Calculated properties

slab model of the orthorhombic Pca21 ZrO$_2$ (011) surface (free-standing, 8 cation layers), polar axis c, with 1 × (O added as a peroxide) on each face per 38 Å² cell, faces named by its polarization as cut by r2SCAN+rVV10 (remark: not checked against measurements; the film left that phase as it relaxed, and what it became depends on the search) → effective coordination number CN_eff for cation plane 1, starting from the surface with positive polarization charge 5.8, effective coordination number CN_eff for cation plane 2, starting from the surface with positive polarization charge 6.9, effective coordination number CN_eff for cation plane 3, starting from the surface with positive polarization charge 6.2, effective coordination number CN_eff for cation plane 4, starting from the surface with positive polarization charge 6.4, effective coordination number CN_eff for cation plane 5, starting from the surface with positive polarization charge 6.4, effective coordination number CN_eff for cation plane 6, starting from the surface with positive polarization charge 6.2
free-standing (112) slab of tetragonal (P42/nmc) HfO$_2$ with 8 cation layers, indexed with a = 3.6 Å, b = 3.6 Å, c = 5.2 Å, coverage of 4 H$_2$O per 36 Å² on each surface by r2SCAN+rVV10 (remark: not checked against measurements; it may have no barrier to the lower form; only metastable) → effective CN in cation plane 1, numbered from the surface inward and averaged over both faces 6.0, effective CN in cation plane 2, numbered from the surface inward and averaged over both faces 6.3, effective CN in cation plane 3, numbered from the surface inward and averaged over both faces 6.5, effective CN in cation plane 4, numbered from the surface inward and averaged over both faces 6.3